a-InGaO (In:Ga = 1:5), O atom (bonded to 3 Ga; 2.73 Å from the defect) at an O vacancy holding two H (charge 0; as two H on metals; the missing O was bonded to 3 Ga; nearest metals Ga at 2.0 Å, Ga at 2.1 Å, Ga at 2.5 Å, Ga at 3.4 Å and In at 3.5 Å) / r2SCAN (remark: such values missed their lab check; a learned potential made the glass) / electric quadrupole coupling constant C_Q of the O-17 nucleus 5.10 MHz / quadrupole asymmetry parameter η 0.89